Calculated properties

Within rev-vdW-DF2, NH$_{3}$* → NH$_{2}$* + H* on Ru(10-15) precovered with 2.2 tmm nm⁻² (1.35 nm² cell, tmm: trimethylenemethane) (remark: this method missed its lab check on clean surfaces' barriers; the layer has a lower arrangement that the search missed; counts from the reactant's rearranged layer; the top may be too high, as its layer is in a higher form than the reactant's; the search may have missed a lower arrangement of the layer; any barrier to entering the layer is left out) is found to have an E$_{TS}$ relative to the gas-phase reactant of -0.14 eV. the aqueous oxidation of the Ge-Ge bond of GeH(GeH3)(SiH3)-GeH3 (a cluster model of SiGe) by peracetic acid (3 further explicit waters, etchant at 1 mol/L, one-step oxidation) was studied in ωB97M-V/SMD//B3LYP-D4 (remark: this method missed its lab check; probably too high, as this functional overestimates saddles with a long O-O bond), where its electronic energy of the transition state relative to the separated reactants (2 Ge-O bonds form, Ge-Ge breaks, O-O breaks and H transfer) equals 107.3 kJ/mol. The band of the Si-O stretch of O bonded to Si and Zn (one mode per cell) at the reacting site after the step O-SiMe3* + ZnEt2 → O-ZnEt* + SiMe3Et (earlier: SiMe3(NMe2) binds at O-H and loses NMe2 as HNMe2) on α-cristobalite SiO$_{2}$(101) surface with 4.9 single silanol groups per nm² (in-plane cell area of 1.6 nm²) was studied in rev-vdW-DF2 (remark: not checked against measurements; the product may have lower forms), where its surface-normal component of the infrared intensity per cell equals 180 km/mol. An In atom (bonded to 6 O; 2.74 Å from the defect) at interstitial H (charge +1; as a hydroxyl; nearest metals In at 2.6 Å, In at 2.7 Å, In at 2.7 Å, In at 2.9 Å and In at 2.9 Å) in amorphous In2O3 was studied in DFT (r2SCAN) (remark: not checked against measurements; a learned potential made the glass; without the cell's charged background, about 0.2 eV higher per unit of positive charge; with the core hole its sign may differ), where its initial-state In 1s core-level shift (CLS) from the mean In binding energy in the defect-free film equals -0.03 eV and its initial-state ΔBE(In 1s) vs. the same atom without the defect equals 0.22 eV. An Ag$_\text{Al}$ center in corundum (Al$_{2}$O$_{3}$) (total magnetic moment 1 μB for q = -1 and 0 μB for q = -2) was studied in DFT (r2SCAN) (remark: such energies were too low in their lab check), where its vertical emission energy for radiative electron capture at charge state -1 equals 2.63 eV, its vertical optical transition energy for electron ionization at q = -2 equals 5.34 eV, its vertical emission energy for radiative capture of a hole by the defect in charge state -2 equals 1.81 eV and its vertical optical transition energy for hole ionization at q = -1 equals 4.52 eV. An O atom (of a hydroxyl; neighbours In at 2.25 Å (which has 5 O), In at 2.29 Å (6 O), In at 2.32 Å (6 O); H at 0.971 Å; 0.97 Å from the defect) at interstitial H (charge +1; as a hydroxyl; nearest metals Zn at 2.4 Å, In at 2.6 Å, Zn at 2.8 Å, In at 2.9 Å and In at 2.9 Å) in non-crystalline In-Zn oxide of metal composition In:Zn = 2:1 was studied in LAK on r2SCAN geometries (remark: such values missed their lab check; a learned potential made the glass), where its ¹⁷O quadrupolar coupling constant C_Q equals -6.11 MHz and its EFG tensor asymmetry equals 0.42. A Fe$_\text{Al}$ center in rhombohedral perovskite LaAlO$_{3}$ (ground-state configuration in each charge state) was studied in hybrid DFT (HSE06) (remark: rough, as the host's stress is far from linear; the supercell may bias an open shell's anisotropy; not checked against measurements), where its minimum principal component of the elastic dipole tensor for q = 0 (positive = expansive) equals 7.4 eV, its median of the three elastic dipole tensor eigenvalues for the defect with charge 0 (positive when the crystal tends to expand) equals 8.9 eV and its largest eigenvalue of the defect force-dipole tensor at charge 0 (positive when the defect expands the lattice) equals 8.9 eV. Within r2SCAN+rVV10, the reaction Ge-Se + HCl → Ge-Cl + H-Se of one molecule with one Ge-Se bond in a-GeSe (one bond picked for low TS energy, r = 2.41 Å, attacked Ge coordination: 1 Se + 3 Ge, leaving Se coordination: 2 Ge, angle at leaving atom: 113°) (remark: a learned potential made the glass; the attacked bond doesn't fully break) is found to have a calculated transition-state band gap at Γ of 0.98 eV and a calculated supercell band gap at Γ in the product state of 0.97 eV. Within hybrid DFT (HSE06), a nearest-neighbor C$_\text{As}$–V$_\text{As}$ pair in GaAs (charge -1, spin 1/2, about C1 symmetry, nucleus: Ga with 3 As at 2.50 to 2.65 Å and 1 Ga at 2.84 Å, 3.51 Å from the atom with the most spin) (remark: this charge is never the stable one) is found to have a Voronoi spin population of the atom of 0.045 electrons, a s contribution to the site's PAW-sphere spin magnetisation of 0.012 electrons, a p contribution to the site's PAW-sphere spin magnetisation of 0.008 electrons and a d-projected spin magnetization within the atom's PAW sphere of 0.008 electrons. A nearest-neighbor Y$_\text{La}$–V$_\text{O}$ pair in A-type La$_{2}$O$_{3}$ (charge -2, on the O site with 6 La at 2.73 Å, atom: O with 1 Y at 2.35 Å and 3 La at 2.36 to 2.50 Å, 2.3 Å from the defect) was studied in r2SCAN ΔSCF (remark: such values missed their lab check; less sure, as charge may have moved towards the hole), where its O 1s core-level shift relative to the same site in the perfect crystal equals -0.38 eV, its O 1s core-level shift with respect to the site-averaged pristine bulk value equals -0.25 eV and its final-state term of the O 1s CLS (referenced to the equivalent site in the defect-free bulk) equals -0.14 eV. Co_4/m-ZrO$_{2}$(-111) (clean surface) (most stable configuration found, no reaction with the surface) was studied in r2SCAN+rVV10 (remark: this method missed its lab check), where its per-atom atomisation energy of the adsorbed cluster into gas-phase atoms, leaving the clean slab equals 3.07 eV and its energy to split into supported clusters of 2 and 2 atoms equals 1.35 eV. A Pt$_\text{i}$ center in luzonite Ga$_{0.75}$Al$_{0.25}$As (space group P-43m, no. 215) (ordered alloy) was studied in hybrid DFT (HSE06), where its minimum Pt–As interatomic distance in charge state +1 equals 2.47 Å.